Simulation summary

Task: estimate the r2SCAN result for Y8Si3PS4 (space group R-3m, No. 166).
Answer: plasma energy ħω_p 2.90 eV, rms electron group velocity at EF 6.39 ×10⁵ m/s, bulk resistivity × electron mean free path 38.4 ×10⁻¹⁶ Ω m², minimum unscreened plasma frequency 2.82 eV, Drude plasma energy (maximum over directions) 2.94 eV and ρλ along the most favorable axis 36.7 ×10⁻¹⁶ Ω m²

Task: estimate the r2SCAN result for Y6ZrS8 (space group Fm-3m, No. 225).
Answer: N_4d(EF) of Y in states/(eV·Y atom) 0.57, N_4d(EF) of Zr in states/(eV·Zr atom) 2.00 and N_3p(EF) of S in states/(eV·S atom) 0.079

Task: estimate the r2SCAN result for LaPt3Ga2 (space group P6/mmm, No. 191).
Answer: mean atomic volume 18.3 Å^3/atom

Task: estimate the r2SCAN+rVV10 result for CaLa2AlN (space group P4/mmm, No. 123).
Answer: mean atomic volume 25.3 Å^3/atom